Simulation summary

Formula & Symmetry & Theory & Remark & Result \\
\hline
Hg4TlSbTe3 & P-43m & a learned potential, on a structure that the potential relaxed and DFT didn't & - & volume by a learned potential, on a structure that it relaxed and DFT didn't 33.08 Å³ per atom; formation energy by a learned potential, on a structure that it relaxed and DFT didn't -0.066 eV per atom; energy above rivals by a learned potential, on a structure that it relaxed and DFT didn't 89 meV per atom \\
GaPtMg & P63/mmc & r2SCAN & with spin-orbit coupling & energy above competing phases 52 meV/atom \\